Computed values

compound & symmetry & system & method & result \\
\hline
Sr2SnZrO6 & Amm2 & at 2 GPa & HSE06@PBE & computed minimum direct energy gap 4.554 eV \\
orthorhombic MgSe$_{2}$Zn & No. 31 & - & PBEsol & lowest ω$_{opt}$(Γ) (< 0 if imaginary) 51.96 cm^-1 \\